Q: What does LAK give for Mg2Ru5B4 (space group Pbam) (r2SCAN structure, axes c < a < b)?
A: The ρλ along the a axis at constant λ is 31.7 ×10⁻¹⁶ Ω m², the (ρ₀λ)_b, constant mean free path is 18.7 ×10⁻¹⁶ Ω m², the ρλ along the c axis at constant λ is 12.1 ×10⁻¹⁶ Ω m² and the ratio λ/⟨σ⟩ of mean free path to direction-averaged conductivity (constant λ) is 17.9 ×10⁻¹⁶ Ω m².

Q: What does DFT-PBEsol give for Zr5Al3C (space group P63/mcm, no. 193) (crystal structure from r2SCAN)?
A: The ρλ along the a axis at constant λ is 36.4 ×10⁻¹⁶ Ω m², the ρλ along the c axis at constant λ is 7.40 ×10⁻¹⁶ Ω m² and the ratio λ/⟨σ⟩ of mean free path to direction-averaged conductivity (constant λ) is 15.8 ×10⁻¹⁶ Ω m².